Compound	Symmetry	Case	Theory	Remark	Net moment [μB per atom]	lab value
MnKSb	P4/nmm, #129	-	LDA	-	0.0	-
Eu2OTe	R-3m, #166	-	PBE	-	3.5	-
BiFeO3	C2/m	-	HSE06	not the ground state	0.9	BiFeO3 (perovskite): saturation moment per atom = 0.01 μB (in a saturating field, 5 K, weak ferromagnetism of canted antiferromagnet, epitaxial film, SQUID magnetometry)
NaMnAsO4	Pnma	+2.4% shear strain between [010] and [100]	PBE	not the ground state	0.7	-